Computed values

According to DFT-HSE06, V_O defect in the interface region of Si2N2O on Si(001) (2-coordinated site (all Si) in amorphous Si2N2O, 2.8 Å away from interface 2) (remark: one site in one model; one charge is only metastable; this method missed its lab check; includes rebonding) has a configuration-coordinate difference ΔQ between the +1 and 0 charge states of 11.4 amu^½ Å.

According to HISS, amorphous In2O3 containing an O_i defect (at the position where it settles into a peroxide moiety at charge 0, one O threefold coordinated by In at 2.23, 2.31 and 2.49 Å, the other twofold at 2.16 and 2.43 Å) (remark: a learned potential made the glass; not checked against measurements, and a related check on crystals missed; a single hole may be bound too weakly; one site in one model) has a trap depth E_c − E_t (-/0) of 0.57 eV, a trap depth E_c − E_t (2-/-) of 1.36 eV, a trap level E_t − E_v (-/0) of 2.26 eV and a trap level E_t − E_v (2-/-) of 1.47 eV.

At the r2SCAN + T-matrix and Boltzmann transport level, the point defect Er(Ga) in beta-gallium sesquioxide (C2/m) (charge-neutral defects at octahedral gallium sites, mean over crystal directions) (remark: this method missed its lab check) shows a lattice heat conductivity for 1 × 10¹⁷ defects per cubic centimetre at room temperature of 18.7 W/mK, a lattice thermal conductivity (LTC) with 1 × 10^18 defects/cm^3 at room temperature of 18.6 W/mK, a phonon thermal conductivity at room temperature and a defect density of 1 × 10¹⁹ cm⁻³ of 17.7 W/mK, a lattice heat conductivity for 1 × 10²⁰ defects per cubic centimetre at room temperature of 14.0 W/mK and a lattice thermal conductivity at room temperature for a defect concentration of 1 × 10²¹ cm⁻³ of 7.66 W/mK.

According to DFT-HSE06, O at an interstitial site in amorphous In-Ga-Zn oxide (In:Ga:Zn = 5:1:3 at. ratio) (site where the defect of charge 0 relaxes into a peroxide species, one O with Ga and In neighbors at 1.87 and 2.20 Å, its partner with Zn neighbors at 1.98 and 2.07 Å) (remark: a learned potential made the glass; not checked against measurements, and a related check on crystals missed; one site in one model) has a trap level E_t − E_v (2-/0) of 1.62 eV.

At the DFT-r2SCAN level, the point defect Fe(i) in β-trisilicon tetranitride (overall spin moment 2 μB when the defect charge is -2, 1 μB when it is -3) (remark: the same atoms are lower as another defect; may be a broken-symmetry spin state; this method missed its lab check) shows a trap level E_t − E_v (3-/2-) of 4.85 eV and a trap depth E_c − E_t (3-/2-) of 0.14 eV.

According to rev-vdW-DF2, an adlayer of MeCp on Rh(211) (1.07 nm² cell) (remark: a forced packing, past saturation) has a work function Φ at 3.7 nm⁻² of 3.41 eV, a q_Bader per adsorbate (average, 3.7 nm⁻²) of -0.31 e, a work function Φ at 4.7 nm⁻² of 3.71 eV, a q_Bader per adsorbate (average, 4.7 nm⁻²) of -0.22 e, a work function Φ at 5.6 nm⁻² of 3.70 eV and a q_Bader per adsorbate (average, 5.6 nm⁻²) of -0.20 e.

At the ωB97M-V/SMD//B3LYP-D4 with no outer waters and a literature proton hydration energy level, [WO2(C3H3O4)(OH)(H2O)] = [WO2(C3H2O4)(OH)(H2O)]⁻ + H⁺ in aqueous solution (ligand, in any protonation state: malonate) (remark: this method missed its lab check; the method's mean absolute error on like measurements is 4.1 log units) shows an ionisation constant pKa at 25 °C of -3.7 and a standard reaction Gibbs energy at 25 °C of -21.0 kJ/mol.

According to PBEsol ΔSCF on r2SCAN+rVV10 geometries, an O atom (bonded to C, and to Si of the surface) of intact adsorbed hexafluoroacetylacetone (enol) on bare Si0.5Ge0.5(100) in the p(2×2) buckled-dimer reconstruction (adsorbed at a surface density of 0.82 × 10¹⁴ per cm²) (remark: not checked against measurements; one random arrangement of the alloy) has a core-level O 1s binding-energy shift (relative to O bonded to C in gaseous Hhfac) of -1.62 eV.

At the HSE06 on r2SCAN geometries level, an In atom (bonded to 6 O; 2.66 Å from the defect) at interstitial H (charge +1; as a hydroxyl; nearest metals Ga at 2.4 Å, In at 2.4 Å, In at 2.7 Å, Zn at 2.8 Å and Zn at 3.0 Å) in amorphous mixed oxide of indium, gallium and zinc in the atomic proportions 2:1:2 (remark: such values missed their lab check, which had only other elements; a learned potential made the glass; the sign means little, as η is near 1) shows a C_Q (e²qQ/h) of ¹¹⁵In of -148 MHz.

According to r2SCAN+rVV10, a free-standing HfO2 slab (parent phase: tetragonal P42/nmc, orientation: (001), cation layers: 6) (indices for (a, b, c) = (3.6, 3.6, 5.2) Å, 2 NH3(ads) per 25 Å² on each side) (remark: not checked against measurements; it may have no barrier to the lower form; only metastable) has an effective CN in cation plane 1, numbered from the surface inward and averaged over both faces of 5.6, an effective CN in cation plane 2, numbered from the surface inward and averaged over both faces of 6.2 and an effective CN in cation plane 3, numbered from the surface inward and averaged over both faces of 6.5.

According to PW6B95-D3(BJ)//ωB97X-D3(BJ), the gas-phase oxidative addition Pt(CH3)2(cod) + H2 → PtH2(CH3)2(cod) (cod: 1,5-cyclooctadiene) (remark: the same calculation in ωB97M-V missed its lab check on activation energies) has an enthalpy barrier at 298 K with respect to the free reactants on the singlet potential energy surface of 114.4 kJ/mol.

At the ωB97M-V/SMD//B3LYP-D4 with no outer waters level, the aqueous species Ni(C2H3O3)(H2O)4⁺ (octahedral, triplet, ligand bound by 1 alcohol OH and 1 carboxyl O, protonated at coordinated alcohol O; ligand, in any protonation state: glycolate) shows an energy of the highest occupied molecular orbital of -10.109 eV, a LUMO eigenvalue (state may have diffuse character) of 0.475 eV, a continuum solvation free energy ΔG_solv of -429.0 kJ/mol and a dipole moment in the center-of-mass frame of 18.27 D.

At the DFT-HSE06 level, vacant O site in amorphous In–Zn oxide (In:Zn = 2:1) (168-atom supercell, sample 4, E_F at the CBM, referenced to ½O2) (remark: a learned potential made the glass; not checked against measurements) shows an E_f + E_m (lowest formation energy, long-range migration barrier), q = +2 of 2.37 eV.

According to r2SCAN+rVV10//rev-vdW-DF2, the SiH3 adlayer on the Ni/Si-terminated NiSi(010) surface (b < a < c) (in-plane cell area 1.16 nm²) (remark: not checked against measurements; at best metastable in rev-vdW-DF2) has an integral formation energy per adsorbate at 0.9 nm⁻², SiH4(g)/H2(g) references of -1.04 eV, an integral formation energy per adsorbate at 2.6 nm⁻², SiH4(g)/H2(g) references of -1.04 eV, an integral formation energy per adsorbate at 6.1 nm⁻², SiH4(g)/H2(g) references of -1.00 eV and an integral formation energy per adsorbate at 7.8 nm⁻², SiH4(g)/H2(g) references of -0.69 eV.

At the B3LYP-D4/C-PCM level, the second transition state in the aqueous cleavage of the Ge-F bond of Ge(OH)3-F by acid hydrolysis with H3O⁺ (3 further explicit waters, etchant at 1 mol/L, associative path; at this point: Ge-F breaks and 2 H transfers) shows a germanium–fluorine separation along the bond to the leaving group of 2.280 angstrom and an imaginary frequency magnitude of 170 cm^-1.

At the RPBE//rev-vdW-DF2 level, C2H2 adsorbed on Mo(110) precovered with 10.7 O per nm² (1.12 nm² cell) (remark: the same calculation in rev-vdW-DF2 missed its lab check on clean surfaces; the layer has a lower arrangement that the search missed) shows an adsorption energy ΔE_ads (exothermic negative) of -2.64 eV and a shift in adsorption energy vs. the clean surface (positive if weaker) of 0.77 eV.

At the transition-state theory on PBE0-D3(BJ) level, the gas-phase reaction MoO2Cl2 + H2O → MoO2Cl(OH) + HCl (remark: not checked against measurements; the barrier from the reactants' complex may be much higher) shows a log10 of the reaction frequency per molecule (s⁻¹) in 100 Pa of co-reactant at 200 °C of -2.5, a log10 of the reaction frequency per molecule (s⁻¹) in 100 Pa of co-reactant at 300 °C of -1.5 and a log10 of the reaction frequency per molecule (s⁻¹) in 100 Pa of co-reactant at 400 °C of -0.9.

According to scalar-relativistic r2SCAN, an isolated pair of neutral Mo and Tl atoms (lowest electronic state found, spin-unrestricted) has a mean-square total spin ⟨S²⟩ at a distance of 1.5 Å of 4.00, a mean-square total spin ⟨S²⟩ at a distance of 1.6 Å of 3.96, a mean-square total spin ⟨S²⟩ at a distance of 1.8 Å of 3.96, a mean-square total spin ⟨S²⟩ at a distance of 2 Å of 8.93, a mean-square total spin ⟨S²⟩ at a distance of 2.2 Å of 9.03 and a mean-square total spin ⟨S²⟩ at a distance of 2.4 Å of 9.16.

At the PBEsol on rescaled r2SCAN geometries level, the point defect H(i) in trigonal tantalum heminitride (P-31m) (preferred site, H chemical potential from H2(g)) (remark: not checked against measurements) shows a solution energy without ZPE correction of 0.05 eV and a ZPE-corrected solution energy (ZPE from r2SCAN) of 0.06 eV.

At the LAK + Boltzmann transport with a constant mean free path level, orthorhombic YPb2 (Cmcm) (r²SCAN geometry, c < a < b setting) (remark: the same calculation in r2SCAN missed its lab check; a component's sign depends on the scattering that is assumed) shows an ordinary Hall coefficient R_0 at 295 K in a weak field parallel to a (negative for electron-like carriers) of -0.289 ×10⁻¹⁰ m³/C, an initial slope dρ_H/dB of the ordinary Hall resistivity for B ∥ b at 295 K (negative if electron-like) of -0.719 ×10⁻¹⁰ m³/C, an ordinary Hall coefficient R_0 in the low-field limit (T = 295 K, H ∥ c, negative for electrons) of 0.112 ×10⁻¹⁰ m³/C and an ordinary R_H at 295 K (low-field limit, directional average, negative if electron-like) of -0.299 ×10⁻¹⁰ m³/C.

At the PBE0-D3(BJ)//ωB97X-D3(BJ) level, the gas-phase dissociative electron attachment e⁻ + TaCl2Br2 → TaClBr2⁻ + Cl (remark: not checked against measurements) shows a thermochemical reaction threshold ΔE(0 K) of 2.86 eV.

At the r2SCAN+rVV10//rev-vdW-DF2 level, NH3 on CsCl-type RuSi(110) with mixed Ru/Si termination (in-plane cell area 0.97 nm²) (remark: not checked against measurements) shows an average chemisorption or physisorption energy per adsorbate at 8.2 per nm², negative if bound of -0.51 eV.

At the DFT-r2SCAN level, the (31-42) twin boundary in hcp Zr (remark: may depend on the cell's size) shows a nearest-neighbour Zr–Zr spacing (minimum) of 2.80 angstrom.

At the optB88-vdW//rev-vdW-DF2 level, Ti(CH3CH(CH3)O)3(CH3C(CH3)O) adsorbed on Si-terminated C49-TiSi2(021) (axes a < c < b) (remark: the same calculation in rev-vdW-DF2 missed its lab check) shows an E_form using solid Ti and CH4, H2O and H2 gases as references of 1.81 eV.

At the DFT (LDA) level, polar orthorhombic (Pca21) HfO2 with Ti on 6.25% of the cation sites ((111) film at -3% biaxial strain, one quasi-random Hf30Ti2O64 cell, uniform polarization reversal through the tetragonal structure) (remark: the same calculation in r2SCAN+rVV10 missed its lab check; real films switch at far lower fields) shows a forward-switching intrinsic E_c, from the steepest gradient of the energy–polarization path of 12.8 MV/cm and an E_c (intrinsic, max. path slope, backward) of 10.8 MV/cm.

At the B2GP-PLYP-D3(BJ)//ωB97X-D3(BJ) level, the gas-phase dissociative electron attachment e⁻ + ZnCl(hmds) → ZnCl + hmds⁻ (hmds: bis(trimethylsilyl)amido) (remark: not checked against measurements) shows a thermochemical reaction threshold ΔE(0 K) of 1.42 eV.

According to B3LYP-D4/C-PCM, the fourth transition state in the aqueous cleavage of the Si-N bond of Si(NH2)2F-NHSiH3 (a cluster model of silicon nitride) by HCl (3 further explicit waters, etchant at 1 mol/L, its parts already together, associative path; at this point: Si-Cl forms) has a silicon–nitrogen separation along the bond to the leaving group of 2.002 angstrom, an imaginary frequency magnitude of 89 cm^-1, an interatomic distance r(Si-Cl) for the developing bond of 2.771 angstrom and an entering group–reaction centre–leaving group angle of 83 deg.

At the LAK on r2SCAN geometries level, an H atom (neighbours Zn at 1.67 Å (which has 4 O), In at 1.82 Å (5 O); nearest O at 2.52 and 2.52 Å) at an O vacancy holding one H (charge -1; as H on metal; the missing O was bonded to 1 In and 2 Ga; nearest metals Ga at 1.5 Å, Ga at 1.7 Å, In at 2.7 Å, Zn at 3.1 Å and In at 3.5 Å) in amorphous mixed oxide of indium, gallium and zinc in the atomic proportions 1:3:2 (remark: such values missed their lab check, which had only other elements; a learned potential made the glass; metals trap two of the electrons, and in HSE06 such forms are almost never as stable as charge +1) shows a NQCC C_Q for ²H of 0.058 MHz and a quadrupole asymmetry parameter η of 0.65.

At the r2SCAN-D4/SMD//B3LYP-D4 with no outer waters level, the aqueous conversion of [Cu(C2H3O2)(H2O)] (linear, singlet, ligand bound by 1 carboxyl O) to [Cu(C2H3O2)(H2O)2] (T-shaped, singlet, ligand bound by 1 carboxyl O) (balanced by liquid water; ligand, in any protonation state: acetate) (remark: not checked against measurements) shows a standard Gibbs energy difference (products − reactants) at 25 °C of 0.5 kJ/mol.

At the B3LYP-D4/C-PCM level, the second intermediate in the aqueous cleavage of the Si-Si bond of SiH(GeH3)2-SiH3 (a cluster model of SiGe) by HF2⁻ (3 further explicit waters, etchant at 1 mol/L, associative path; at this point: with the bond broken and a new group on the center) shows a distance between the central Si and the leaving Si of 3.540 angstrom, a new Si–F bond length of 1.678 angstrom and an angle of the new bond relative to the bond to the leaving group of 158 deg.

According to LAK + Boltzmann transport with a constant mean free path, antiperovskite Sc3AlC (Pm-3m) (r2SCAN structure) (remark: not checked against measurements) has a transverse ordinary magnetoresistance Δρ/ρ_0 (three-axis mean, B × mean free path = 100 T·nm) of 4.3 %, a transverse ordinary magnetoresistance Δρ/ρ_0 (three-axis mean, B × mean free path = 1000 T·nm) of 160 %, an orbital Δρ/ρ (B ∥ I, three-axis average, Bℓ = 100 T nm) of 0.95 % and an orbital Δρ/ρ (B ∥ I, three-axis average, Bℓ = 1000 T nm) of 9.9 %.

At the r2SCAN+rVV10//rev-vdW-DF2 level, the reaction cyclo[C(CH2CH3)(O)CCCCH]* → CH3CH2C(C)(O)CHCC* on Ru(10-15) (remark: not checked against measurements) shows a Δ_rE for separately adsorbed species of -1.08 eV.